DFT results

Within HSEsol, Ti2MoAl2 in C2/m, No. 12 is found to have a density of states within about 0.2 eV of the Fermi energy of 0.464 states/eV per atom.
Within vdW-DF-cx, Sr2TeI2 in P-3m1, No. 164 (+2% biaxial strain in the (0001) plane) is found to have a strain-induced change in total energy of 3.482 meV/atom and a mean in-plane normal stress in the tension-positive convention of 0.656 GPa.
In experiments on ScVO4 (I41/amd), the density is 3600 kg/m³. scandium vanadate in P2/c, No. 13 was studied in r2SCAN meta-GGA, where its ρ equals 4.318 g/cm3, its nearest-neighbor distance averaged over all atoms equals 1.831 Å, its lattice parameter a equals 4.765 Å, its b equals 5.244 Å, its unit-cell parameter c equals 4.960 Å and its conventional unit cell angle β equals 97.13 degrees.
Within DFT (PBEsol), HfTiCu in I4mm, No. 107 is found to have a B_0 of 133 GPa.
Within PET-OMat-S (machine-learned potential), Cs2AuCdI in P4/nmm, No. 129 (at 8 GPa) is found to have a cell volume per atom of 32 Å³/atom.
Mg2GeSe4 in Fd-3m, No. 227 (at 4.5 GPa) was studied in TM, where its cell volume per atom equals 21 Å³/atom.
BaLa2SnO6 in R3, No. 146 (+3% uniaxial strain along [0001]) was studied in DFT (PBEsol), where its static k value equals 20.
ScInSe2 in Amm2, No. 38 (on the lattice of PrInSe2) was studied in SevenNet-0 (machine-learned potential), where its lowest zone-center optical phonon frequency (negative if imaginary) equals -56.59 1/cm.
Within DFT (PBEsol), Er4Au3Li in P4/mmm, No. 123 (remark: not the ground state) is found to have a magnetic moment of 1.3 μB/atom.
Within HSE06 hybrid DFT, In5NP3As in Imm2, No. 44 (-2% uniaxial strain along [100]) is found to have a calculated direct gap E_g,dir of 0.406 eV.
Within DFT (PBEsol), Pb4SSe2Te in R3m (at 6 GPa) (remark: doubtful: the gap is so narrow that the bands may be crossed or inverted) is found to have a calculated direct gap E_g,dir of 0.030 eV.
ordered Sc0.5Ga0.5N in R-3m, No. 166 (+2% uniaxial strain along [0001]) was studied in WC, where its calculated direct gap E_g,dir equals 2.625 eV.